DFT results

In3GaSb4 in P-43m by r²SCAN+rVV10 -> formation energy from the elements -0.19 eV atom⁻¹
Ag15ZnSiP15N32 in I-4 by PBEsol -> formation energy from the elements -0.18 eV atom⁻¹
Hg2GaBi in I-42d by r²SCAN+rVV10 -> formation energy from the elements 0.10 eV atom⁻¹
LiLuTe2 in No. 164 by r2SCAN -> formation energy from the elements -1.46 eV atom⁻¹